Computed values

We ran DD-PBE0 on HSE06 geometries on Cu substituting for B in c-BN (charge +1, spin 3/2, about Td symmetry, nucleus: B with 4 N at 1.55 to 1.57 Å, 4.44 Å from the atom with the most spin, mean of 12 alike) and found that its ¹¹B isotropic HFCC is -0.68 MHz, its A_dip(¹¹B) (A∥ = A_iso + 2A_dip) is 0.28 MHz, its C_Q(¹¹B) is -0.14 MHz and its integrated spin magnetization in the atom's Voronoi volume is -0.002 electrons.